First-principles data

Calculations on H_i near the a-HfO₂/a-Al₂O₃ interface (1.9 Å into the amorphous Al2O3 from interface 1, bonded to 1 O at charge +1, bonded to 2 Al at charge -1) with TASK (remark: one site in one model; shallow levels aren't counted) yield a q(E_F = E_VBM), a-HfO₂ of 1 e and a stable charge state with the Fermi level at the conduction band minimum of a-HfO₂ of -1 e.